Computed values

Crystal, Symmetry, System, Method, Calculated smallest direct gap [eV]
Cs₃ZnBr₅, No. 140, "(001) biaxial strain, ε = -3%", DFT-PBEsol, 3.729